Task: estimate the r2SCAN on HSE06 geometries result for Si at the N position in aluminum nitride (charge +1, spin 1, about Cs symmetry, nucleus: Al with 4 N at 1.86 to 1.93 Å, 4.7 Å from the atom with the most spin, mean of 2 alike) (remark: the sign means little, as η is near 1).
Answer: quadrupole coupling eQVzz/h of ²⁷Al -5.82 MHz

Q: What does PBEsol on HSE06 geometries give for Fe at an interstitial site in corundum (alumina) (charge 0, spin 1, about S6 symmetry, nucleus: Al with 6 O at 1.84 to 1.98 Å, 3.68 Å from the atom with the most spin, mean of 6 alike)?
A: The quadrupole coupling eQVzz/h of ²⁷Al is -3.21 MHz and the net spin on the atom (in its Voronoi cell) is 0.002 electrons.